{"formula": "PtGe2O6 (11-1) surface", "sg": "#14", "xc": "r2SCAN", "IP [eV]": 7.43}